When the reaction Hf(NMe2)4 → Hf(NMe2)3* + NMe2* (Hf(NMe2)4 = tetrakis(dimethylamido)hafnium) at a full inhibitor layer of tris(dimethylamino)(methyl)silane (bound by SiMe(NMe2)3 → SiC5H15N2* + C2H6N*; 1.3 per nm²) on bare W(110) (1.48 nm² cell) is calculated with r²SCAN+rVV10 (remark: the inhibitors move aside, over an unknown barrier), the reacting Hf-N distance at the transition state is 2.71 Å and the reacting N-W distance at the transition state is 2.21 Å.